Computed values

## Mo (space group Im-3m, #229), randomly distributed substitutional Cr on Mo sites, 6.0 defects per 100 lattice sites, initialized ferromagnetically
DFT-PBEsol results
rms displacement u_rms of atoms from their lattice sites: 0.03 Å
largest principal strain against the perfect crystal at equal volume, in any cell, uncertain by up to 2 points: 0.1 %

## reaction Ni(CH2CHCH2)(Cp)* → Ni(cyclo[CCHCHCHCH])(CH2CHCH2)* + H* on Al-terminated Ni2Al3(10-11)
harmonic transition-state theory on r²SCAN+rVV10//rev-vdW-DF2 results
remark: the same calculation in rev-vdW-DF2 missed its lab check on barriers; an adsorbate's ring lies on the surface, and has nearly left its metal; the path may rise further; only an estimate, as no saddle converged
common logarithm of the rate constant of the back reaction in s⁻¹ per site, at 300 °C and unit coverages: -12.2

## gaseous RuH2(CO)2, name: dicarbonyldihydridoruthenium
binary-encounter-Bethe (BEB) theory on G0W0 levels//ωB97X-D3(BJ) results
remark: not checked against measurements
total ionization cross section at an incident electron energy of 70 eV: 13.5 Å²
total ionization cross section at an incident electron energy of 100 eV: 13.4 Å²
total ionization cross section at an incident electron energy of 200 eV: 11.1 Å²
total ionization cross section at an incident electron energy of 500 eV: 6.73 Å²
total ionization cross section at an incident electron energy of 1000 eV: 4.14 Å²

## Cl-terminated Si(100)-(2×1), one Cl per dimer atom, etch step (*Si)SiCl3 + *Si-Cl → *Si-*Si + SiCl4(g), where the two that stay were already bonded before the step (SiCl4 leaving, with a neighbour's Cl; once the site has reacted with 2 Cl2; Ge in place of one of the site's Si neighbours), 1.18 nm² supercell
r²SCAN+rVV10 results
remark: not checked against measurements; includes the strain of a crowded layer; the atom is taken from another neighbour than the equation's
reaction energy to the separated products, at the best site found: -1.42 eV

## bare bixbyite Y2O3(111), etch step Cl2(g) → Cl (on 1 O) + Cl (on 3 Y) (Cl2 breaking its Cl-Cl bond), 1.94 nm² cell
HSE06-D3(BJ)//r²SCAN+rVV10 results
remark: not checked against measurements
reaction energy of the same dissociation, from separated reactants to the lowest product found (bonding may differ from the equation): -2.73 eV

## aqueous conversion of [Hf(C6H5O7)(H2O)5]⁺ (square antiprismatic, singlet, ligand bound by 1 alcohol O and 2 carboxyl O, protonated at carboxyl O) to [Hf(C6H5O7)(H2O)4]⁺ (capped trigonal prismatic, singlet, ligand bound by 1 alcohol O and 2 carboxyl O, protonated at carboxyl O), balanced by liquid water; ligand, in any protonation state: citrate
LC-ωPBE-D3(BJ)/SMD//B3LYP-D4 with no outer waters results
remark: not checked against measurements
ΔG° at 25 °C: -0.9 kJ mol⁻¹

## β-Ga2O3 (space group C2/m, #12), Fe_Ga–F_O complex, charge +1, spin 5/2, on the O site with 3 Ga at a mean 1.91 Å and the Ga site with 6 O at a mean 2.00 Å, about C1 symmetry, nucleus: O with 3 Ga at 1.87 to 2.14 Å and 1 Fe at 2.02 Å, 2.02 Å from the atom with the most spin
r²SCAN on HSE06 geometries results
remark: in a test radical the isotropic part was over 25% off the all-electron value
¹⁷O Fermi contact term: -11.7 MHz
¹⁷O anisotropic HFCC A_aniso (A∥ = A_iso + 2A_aniso): -2.95 MHz

## HfZrO4 (space group Pc, #7), H_i–La_Hf complex, polar orthorhombic phase, Hf and Zr in alternate (001) planes, charge -2, C1 symmetry, local vibrational mode: the 2nd highest of 3
DFT-r2SCAN results
fraction of the mode's kinetic energy localized on the defect's H atom: 0.95
modal KE fraction (O neighbour, 2.27 Å from defect H): 0.03

## wurtzite AlN (space group P63mc), Hf on Al's site next to Li on Al's site, charge +1, spin 1, about Cs symmetry, nucleus: Hf with 5 N at 1.99 to 2.82 Å, part of the defect, 4.43 Å from the atom with the most spin
r²SCAN on HSE06 geometries results
remark: the isotropic part lacks core polarization
A_iso(¹⁷⁷Hf): -0.02 MHz
¹⁷⁷Hf dipolar HFC A_dip (A∥ = A_iso + 2A_dip): 0.75 MHz

## aqueous deprotonation step [TaO(C3H2O4)(OH)2(H2O)]⁻ → [TaO(C3H2O4)(OH)3]²⁻ + H⁺, ligand, in any protonation state: malonate
ωB97M-V/C-PCM//B3LYP-D4 with no outer waters and a literature proton hydration energy results
remark: the same calculation in ωB97M-V/SMD missed its lab check
ionisation constant pKa at 25 °C: 7.9

## SiO2/Si3N4, N atom (bonded to 2 Si at 1.61 Å with an angle of 122°; 3.3 Å from the defect's centre; 6.4 Å into the amorphous Si3N4 from the other interface) at interstitial Si (charge -2; 5.8 Å into the amorphous Si3N4 from the interface) in a stack
HSE06 ΔSCF results
remark: atoms' shifts narrowly missed their lab check; one small model of the interface; includes a wider rearrangement of the stack; a bond of the stack has broken
EB − ⟨EB⟩ for N 1s (average taken inside the amorphous Si3N4 without the defect): -3.36 eV

## alpha-quartz SiO2, Zr_Si–B_Si complex, charge 0, spin 1/2, about C1 symmetry, nucleus: Si with 4 O at 1.60 to 1.61 Å, 4.3 Å from the atom with the most spin
DFT-HSE06 results
remark: the isotropic part lacks core polarization
smallest-magnitude principal value of the ²⁹Si hyperfine tensor: -0.87 MHz
middle principal silicon-29 HFC value by magnitude: -1.17 MHz
largest-magnitude principal value of the ²⁹Si hyperfine tensor: -1.66 MHz